Simulation summary

HSE06 predicts that monoclinic yttrium scandium indium nitride Y<sub>4</sub>ScInN<sub>6</sub> in Pm, no. 6 has a theoretical bandgap of 1.60 eV.
PBEsol predicts that orthorhombic Pt<sub>2</sub>Pd<sub>2</sub>Hg intermetallic in Immm, no. 71 has a theoretical bandgap of 0.00 eV.
r2SCAN+SOC gives orthorhombic Zr<sub>4</sub>CN<sub>3</sub> in Pmmm, no. 47 a theoretical bandgap of 0.00 eV.
HSE06 gives rhombohedral Mo<sub>3</sub>TeS<sub>8</sub> in R-3m, no. 166 a theoretical bandgap of 0.00 eV.
optB88-vdW gives Ti3NbC4 in R-3m a theoretical bandgap of 0.00 eV.
AM05 gives tetragonal barium lanthanum copper oxide BaLaCuO<sub>4</sub> in I4mm, no. 107 (+1% (001) biaxial strain) a theoretical bandgap of 0.00 eV.
r2SCANh gives BaCaF4 in I41/amd (on the lattice of SrCaF4) a theoretical bandgap of 8.69 eV.
BEEF-vdW gives rhombohedral Ta<sub>2</sub>NbAu<sub>6</sub> intermetallic in R-3m, no. 166 a theoretical bandgap of 0.00 eV.
DD-r2SCANH gives triclinic Au<sub>2</sub>HgCl<sub>3</sub>I in P1, no. 1 a theoretical bandgap of 2.64 eV.
PBEsol predicts that orthorhombic niobium nickel silicide Nb<sub>2</sub>NiSi<sub>2</sub> in Immm, no. 71 has a theoretical bandgap of 0.00 eV.
HSE06 gives tetragonal strontium hafnium nitride SrHfN<sub>2</sub> in P4/nmm, no. 129 a theoretical bandgap of 2.65 eV.
r2SCAN0 predicts that monoclinic yttrium scandium gallium nitride YSc<sub>2</sub>GaN<sub>4</sub> in Pm, no. 6 has a theoretical bandgap of 3.78 eV.
HSE06 gives Al2SeSTe in Cc (on the lattice of Ga2SeSTe) a theoretical bandgap of 3.44 eV.
PBEsol predicts that cubic Ag<sub>7</sub>Al intermetallic in Fm-3m, no. 225 has a theoretical bandgap of 0.00 eV.
M06-2X predicts that orthorhombic GeSiO<sub>4</sub> in C222<sub>1</sub>, no. 20 has a theoretical bandgap of 9.66 eV.
PBEsol gives Sr2MgP2 in Cmc21 a theoretical bandgap of 1.19 eV.